Simulation summary

formula; space group; case; theory; remark; result
Y2ScNiCu2Al3; No. 38; -; SevenNet-l3i5 (machine-learned potential); -; formation energy -0.53 eV/atom
BaPdSi3; No. 107; -; optB88-vdW; -; volume per atom 20.7 A^3/atom
IrO2; P42/mnm; -3.6% biaxial strain in the (110) plane, other dimensions held; rev-vdW-DF2; -; density of states within about 0.2 eV of the Fermi energy 0.434 states/eV per atom
In2AlN3; No. 186; -; GW (G₀W₀@r²SCAN); -; calculated minimum direct energy gap 1.354 eV
Hf4SiC2P; P-6m2; -; SCAN; -; density of states within about 0.2 eV of the Fermi energy 0.298 states/eV per atom
Sn2Si3C4Ge; R3m; at 4.5 GPa; r²SCAN; -; wavenumber of the lowest-lying optical phonon at the Brillouin zone centre (negative if imaginary) 67.97 1/cm
SrMoF6; No. 87; +2% strain along [110], no Poisson relaxation; vdW-DF-C09; -; net spin moment 0.25 μB per atom
SrLa2Te2F4; No. 139; -; r²SCAN; doubtful; "average electronic part of the relative permittivity 5.737; long-wavelength refractive index n_∞ averaged over polarisation directions 2.395"
W3Ir; No. 223; -; GGA-PBEsol; -; bulk elastic modulus 340 GPa
SrLaCdIn; F-43m; -; r²SCAN+SOC; -; volume per atom 31.8 A^3/atom
Sr2Se3; No. 109; pressure: 3 GPa; HSE; -; volume per atom 26.5 A^3/atom
Mg3ZnSi2S8; No. 166; -; r²SCAN; -; volume per atom 18.5 A^3/atom
PbCdSe2; No. 26; -; GGA-PBEsol; -; static ε_r 13.4
W4C3; No. 65; -; r²SCAN+SOC; -; density of states within about 0.2 eV of the Fermi energy 0.335 states/eV per atom
Hf2SSe2Te; No. 156; [11-20] axis strained uniaxially by +0.75%; HSE06+D3(BJ); -; volume per atom 24.3 A^3/atom
SnPt2Se6; No. 164; (0001)-plane biaxial strain: +0.5%; rVV10; -; wavenumber of the lowest-lying optical phonon at the Brillouin zone centre (negative if imaginary) 24.63 1/cm
AgTlSe2; R-3m; -1.2% biaxial strain in the (11-20) plane; HSE; doubtful: the cells may differ in a second way, such as a distortion that only some of them made, so their differences needn't come from the stated change; wavenumber of the lowest-lying optical phonon at the Brillouin zone centre (negative if imaginary) 31.94 1/cm
Sc2WN4; No. 70; -; HSE; -; "lattice parameter along the a axis 6.258 Å; unit cell dimension b 9.987 Å; unit-cell parameter c 11.53 Å; crystallographic density D_x 6.077 g/cc; average nearest-neighbor distance 1.929 Å; average nearest-neighbor distance around W (CN = 4) 1.848 Å"
CrMoSi3C5; No. 160; -; LDA; -; net spin moment 0.20 μB per atom
LiBaOH; No. 129; -; mBEEF; -; calculated minimum direct energy gap 2.966 eV
Mg2Si2P3As; No. 5; -; r²SCAN+D4; -; "wavenumber of the lowest-lying optical phonon at the Brillouin zone centre (negative if imaginary) 112.6 1/cm; average electronic part of the relative permittivity 7.957; long-wavelength refractive index n_∞ averaged over polarisation directions 2.821"
hcp aluminium; No. 194; sheared by +1.2% between the [1-100] and [0001] axes; HSE; -; "density of states within about 0.2 eV of the Fermi energy 0.372 states/eV per atom; avg. Fermi velocity v_F 16.49 10⁵ m/s; energy difference ΔE with respect to the unstrained lattice 0.370 meV atom⁻¹; shear stress component 0.397 GPa"
Ta2CrFe; No. 225; (001)-plane biaxial strain: +2%; r²SCAN+rVV10; -; "density of states within about 0.2 eV of the Fermi energy 0.306 states/eV per atom; avg. Fermi velocity v_F 3.840 10⁵ m/s; energy difference ΔE with respect to the unstrained lattice 18.64 meV atom⁻¹; avg. in-plane stress (+ = tension) 10.19 GPa"
Ta2Nb2CN; No. 156; -; r²SCAN; -; formation energy -0.81 eV/atom